Calculated properties

Formula, Space group, Functional, Calculated minimum direct energy gap [eV]
Ga₂B₄N₃P₃, C222, CAM-B3LYP, 4.066